Simulation summary

MACE-MPA-0 (machine-learned potential) run on orthorhombic Bi2Se3 in Pnma, (001) surface, 5.7 Å film finished: surface energy = 0.21 J/m2
GGA-PBEsol run on rutile vanadium(IV) oxide(100) surface, 6.8 Å thick finished: work function = 5.68 eV; vs observed: VO2 (P21/c): work function = 4.81 eV
PBE+D3(BJ) run on Al3GaP4 in P-43m finished: energy of formation = -0.54 eV/atom
GGA-PBEsol run on In2AlP3 in P3m1, (11-20) surface, 4.1 Å film finished: calculated smallest direct gap = 2.051 eV
RPBE run on O6 Ru1 Sn1 Sr2 in I4/m, no. 87 finished: density of states within about 0.4 eV of the Fermi level = 0.316 states/eV per atom, spin polarisation near the Fermi level = -88.32 %, largest spin moment on one atom = 1.091 μB
PBE+D3(BJ) run on Mo3 S1 Se4 Te1 in Cm, no. 8 finished: lattice constant a = 12.96 Å, lattice constant b = 3.298 Å, lattice constant c = 9.971 Å
GGA-PBEsol run on P1 Sn1 Sr1, (001) slab, ~9 Å thick, indexed on the ordered crystal's axes, outermost Sn replaced by Pb finished: work function = 4.23 eV
r²SCAN run on hexagonal trisodium bismuthide(0001) surface in P63/mmc, no. 194, 9.6 Å thick finished: mean distance to the nearest neighbour = 3.137 Å, distance between the film's outermost nuclei = 7.711 Å, shortest distance between two atoms = 3.133 Å
BLYP run on FeB-type titanium monosilicide(100) surface in Pnma, no. 62, 6.5 Å thick (remark: doubtful) finished: density of states within about 0.2 eV of the Fermi level = 0.640 states/eV per atom
GGA-PBEsol run on Ag1 Al1 Co1 in I4mm, no. 107 finished: lattice constant a = 2.884 Å, lattice constant c = 9.664 Å, density = 8.007 g/cm³, mean distance to the nearest neighbour = 2.487 Å, shortest distance between two atoms = 2.378 Å
rev-vdW-DF2 run on In5P3As2 in R3m, (11-20) surface, 8.4 Å film finished: electron affinity = 4.18 eV
GGA-PBEsol run on Au3In in Pmmn, (100) surface, 9.4 Å film finished: work function = 4.93 eV